First-principles data

Mg2ZrNi (P4mm) was studied in r2SCAN meta-GGA, where its colour CIELAB (L*) equals 75, its colour CIELAB (a*) equals 0.00, its colour CIELAB (b*) equals -6 and its colour CIELAB (C*) equals 6.